Within GFN1-xTB (tight binding), a neutral Ge interstitial (Ge_i) in Ge3C (P3m1) (32-atom supercell) is found to have an average DOS within approximately ±0.4 eV of the Fermi level of 0.169 states/eV per atom.
MgV2O6(110) surface (C2/m) (film thickness 13.0 Å) was studied in DFT (PBE), where its theoretical bandgap energy equals 2.23 eV.
Bi substituting for Ta in TiTaO4 (Cmmm) (under -1% of biaxial strain in the (100) plane ({110} on the underlying tetragonal axes), 1 in 4) was studied in WC, where its max. atomic spin moment m_s equals 0.178 μ_B.
Within DFT-LDA, Al substituting for Hf in HfS2 (I-42d) (25% Al) is found to have a net μ_spin per cell of 1 μ_B and a max. atomic spin moment m_s of 0.269 μ_B.